DFT results

We ran PET-MAD-S 1.6 (machine-learned potential) on Sn2 Ta3 Zr3 (space group Pmm2, no. 25) and found that its volume per atom is 20 A^3/atom.